Simulation summary

formula & system & method & remark & result \\
\hline
amorphous SiO$_{2}$ with 4.1×10¹⁴ OH/cm² & tetrakis(dimethylamido)hafnium adsorbed on a full inhibitor layer of 2,2,6,6-tetramethyl-3,5-heptanedione (enol) (bound by Hthd + OH* → C11H19O2* + H2O; 1.4 per nm²), less one molecule per cell,, 1.45 nm² of surface per supercell & transition-state theory on r²SCAN+rVV10 & not checked against measurements; one patch of a glass that a learned potential made; the slab has a lower form; with estimated vibrations & Arrhenius activation energy of molecular desorption (250 °C) 1.07 eV; log10 of the prefactor of molecular desorption in s⁻¹ (250 °C) 22.3; log10 of the rate constant of molecular desorption in s⁻¹ (150 °C) 9.5; log10 of the rate constant of molecular desorption in s⁻¹ (250 °C) 12.0 \\
a-Si$_{3}$N$_{4}$ surface bearing 4.3 NH$_{2}$ groups and 4.3 NH groups per nm² & (cyclopentadienyl)tris(dimethylamido)hafnium adsorbed on a full inhibitor layer of benzenethiol (bound by PhSH + NH2* → C6H5S* + NH3; 3.4 per nm²), less one molecule per cell,, 1.16 nm² of surface per supercell & transition-state theory on HSE06-D3(BJ)//r²SCAN+rVV10 & not checked against measurements; one patch of a glass that a learned potential made; the slab has a lower form; with estimated vibrations & Arrhenius activation energy of molecular desorption (250 °C) 0.80 eV; log10 of the rate constant of molecular desorption in s⁻¹ (150 °C) 9.5; log10 of the rate constant of molecular desorption in s⁻¹ (250 °C) 11.4; log10 of the rate constant of molecular desorption in s⁻¹ (350 °C) 12.6 \\
bare Ru(0001) & 1-hexene adsorbed, 1.01 nm² cell & transition-state theory on r²SCAN+rVV10 & - & Arrhenius activation energy of molecular desorption (250 °C) 2.22 eV; log10 of the prefactor of molecular desorption in s⁻¹ (250 °C) 19.3; log10 of the rate constant of molecular desorption in s⁻¹ (150 °C) -7.1; log10 of the rate constant of molecular desorption in s⁻¹ (250 °C) -2.0; log10 of the rate constant of molecular desorption in s⁻¹ (350 °C) 1.4; log10 of the rate constant of molecular desorption in s⁻¹ (450 °C) 3.8 \\